Task: estimate the r²SCAN+rVV10 result for CrBi2S4 (P2_1/m) (remark: the magnetic order is undecided).
Answer: net magnetization 0.43 μB/atom

Task: estimate the r2SCAN meta-GGA result for Cu7O3 (Pmmm).
Answer: net magnetization 0.00 μB/atom

Q: What does r²SCAN+rVV10 give for Ni3Ti2As4 (Pm)?
A: The crystallographic density Dx is 7.24 g/cm³, the E_hull (compound itself excluded from the hull) is 51 meV/atom, the atomisation energy per atom is 4.72 eV/atom and the total density of states (TDOS) at EF is 0.54 per eV per atom.

Task: estimate the r2SCAN meta-GGA result for NbCoB (Cmcm).
Answer: crystallographic density Dx 8.03 g/cm³, E_hull (compound itself excluded from the hull) 62 meV/atom, atomisation energy per atom 6.29 eV/atom and total density of states (TDOS) at EF 0.44 per eV per atom

Task: estimate the DFT-LDA result for W3V4Ti (P-4m2).
Answer: ΔEf -0.03 eV/atom

Task: estimate the r²SCAN+rVV10 result for Bi2S5 (I4).
Answer: net magnetization 0.00 μB/atom

Task: estimate the r2SCAN meta-GGA result for Rb2CsAs (Fm-3m).
Answer: atomic volume 39.1 Å^3/atom

Task: estimate the r2SCAN meta-GGA result for HfZr2O6 (P21/c).
Answer: atomic volume 11.7 Å^3/atom

Q: What does r2SCAN meta-GGA give for Zn2Fe5V3 (R-3m)?
A: The maximum local moment m_max is 2.71 μB, the magnetic polarization J is 0.73 T and the magnitude of the spin polarisation P at the Fermi energy is 28 %.

Task: estimate the r2SCAN meta-GGA result for V2SrO4Se2 (P2_1).
Answer: atomic volume 17.0 Å^3/atom

Task: estimate the r2SCAN meta-GGA result for RuLu2O5 (P2_12_12_1).
Answer: ΔEf -2.79 eV/atom

Task: estimate the r2SCAN meta-GGA result for SnIn2Ti (P2/m).
Answer: ΔEf -0.20 eV/atom

Task: estimate the r²SCAN+rVV10 result for BiYBa2O6 (R-3).
Answer: ΔEf -2.75 eV/atom

Task: estimate the r2SCAN meta-GGA result for a RhAuS2(01-12) slab (R-3m).
Answer: surface energy γ 0.64 J/m²

Q: What does r2SCAN meta-GGA give for MnBaSbSe4 (Pnma)?
A: The maximum local moment m_max is 3.87 μB, the magnetic polarization J is 0.23 T and the energy advantage of parallel spin alignment over the best alternative arrangement is 7 meV per magnetic atom.

Q: What does r2SCAN meta-GGA give for WV8Ge (R-3m)?
A: The ΔEf is -0.15 eV/atom.